First-principles data

rock-salt YAs in Fm-3m, neutral Li interstitial, 32-atom cell, Y-rich by SevenNet-0 (machine-learned potential) => E_f 0.25 eV
InAgRb2Br5Cl in I4mm by PET-MAD-S 1.6 (machine-learned potential) => formation enthalpy -1.47 eV atom⁻¹